Simulation summary

BEEF-vdW run on Fe5Pt2Ni (Pbam), neutral Ni vacancy, 32-atom cell, from the pure elements (remark: doubtful: it includes the strain energy of another functional's geometry) finished: defect formation energy = 1.68 eV
r2SCAN meta-GGA run on Cu5Si (P-62m, #189), (10-10) surface plane, 15.2 Å thick finished: work function = 4.45 eV
PBEsol+DMFT run on ScPd2In2 (P-3m1, #164), (0001) surface plane, 10.9 Å thick finished: largest persistent d-electron local moment in the paramagnet = 0.015 μB, largest instantaneous d-shell magnetic moment = 0.726 μB, quasiparticle mass enhancement factor m*/mb = 1.003
EAM (force field) run on FeCo4PtNi6 (Immm, #71) finished: Hill shear modulus = 67.57 GPa, VRH Young's modulus = 180.4 GPa, maximum zone-centre vibrational frequency of the computational cell = 310.6 cm^-1, mixing energy relative to FePt5Ni6 and FeCo5Ni6 in the Immm structure = -13.56 meV/atom, Poisson's ratio (Hill) = 0.335, longitudinal sound speed in the polycrystalline material = 5.116 km s⁻¹
MS-B86bl run on InP, Ta substituting for In (Ta_In), 1 in every 16 substituted finished: total magnetization of the cell = 2 μB, maximum atom-resolved spin moment = 1.043 μB
PBEsol+D3 run on ordered Mg0.125Cd0.125Hg0.75S (P-42m, #111), Br substituting for S (Br_S) (next to 1 Cd and 3 Hg), 1 in every 16 substituted (remark: doubtful: it includes the strain energy of another functional's geometry) finished: substitutional energy = 0.50 eV
r2SCAN-L run on PuAs (Fm-3m, #225) finished: magnetic moment per atom = 2.49 μB per atom [measured: saturation moment per atom 0.175 μB (NaCl type, extrapolated to 0 K)]
DFT (PBEsol) run on SbVO4 (Pbcn, #60) (remark: doubtful: two programs disagree under PBEsol) finished: effective mass of electrons = 1.47 mₑ
MACE-MPA-0 (machine-learned potential) run on Zn2Sn2GeO8 (C2/m, #12) (remark: without LO-TO splitting) finished: highest phonon wavenumber at q = 0 (without LO–TO splitting) = 649 cm^-1
DFT (PBEsol) run on Ba2La4Sb3O2 (I4/mmm, #139), (1 0 1) surface plane, 4.8 Å thick finished: specific surface energy = 0.72 J/m²
HSE06 hybrid DFT run on Hf2N2Se (Immm, #71), (0 1 0) surface plane, 12.3 Å thick finished: ⟨dNN⟩ = 2.212 angstrom, vertical distance between the film's topmost and bottommost nuclei = 11.10 angstrom, shortest interatomic distance d_min = 2.013 angstrom
HSE06 hybrid DFT run on BaSi4O9 (P-6c2), Cd substituting for Si (6-fold site), 1 in 8 finished: computed largest energy gap near the Fermi level = 4.999 eV, computed E_LUMO − E_HOMO = 0.966 eV, total magnetization of the cell = 2 μB, maximum atom-resolved spin moment = 0.256 μB